Compound  Symmetry  System  Theory  Remark  VBM depth below vacuum [eV]  observed
Cs2LiCrBr6  P-3m1  (10-10) surface, 12.9 Å film  HSE06 hybrid DFT  -  6.3  -
ZrSnSSe3  Pm  sheet, 2 layers  HSE06+D3  doubtful  6.5  -
Rb2SnZn2Te4 (010) surface  C2/m  6.7 Å film  HSE06 hybrid DFT  -  3.5  -
GaAl3PSb3 (11-20) surface  R3m  10.6 Å film  DFT (PBEsol)  -  4.9  -
Ba2MgP2 (100) surface  Cmc21  8.9 Å film  DFT (PBEsol)  -  3.2  -
LiScAuAl (110) surface  F-43m  4.5 Å film  TASK  -  2.9  -
CuBiSF2 (110) surface  Cmcm  7.3 Å film  DFT (PBEsol)  -  5.7  -
SnPtS3Se  Cm  sheet, 2 layers  DFT-LDA  doubtful  6.4  -
RhSbO4 (010) surface  P21/c  4.6 Å film  r2SCAN+rVV10  -  7.5  -
SnS2 (110) surface  I-42d  8.1 Å film  HSE06 hybrid DFT  -  7.3  SnS2 (P-3m1): ionisation energy 6.44 eV (single crystal, 300 K, slight surface contamination, possible band bending, XPS)
Al2O3 (001) surface  P21/c  7.5 Å film  BLYP  -  6.6  -
Hf4SnS10  C2/m  sheet, 1 layer  rev-vdW-DF2  -  6.6  -